DFT results

r2SCAN+D3(BJ) run on C6Br6 (space group P2_1/c, no. 14) finished: computed band gap = 2.85 eV
WC run on RbGaP (space group C2/m, no. 12) finished: volume = 25.1 Å³ per atom
WC run on KNaTlPO4 (space group I-4, no. 82) finished: volume = 15.8 Å³ per atom
PBEsol run on HfZr6In (space group Amm2, no. 38) (remark: doubtful: it relaxed to a cell whose proportions differ from the given one's by over 8%) finished: formation energy = -0.11 eV per atom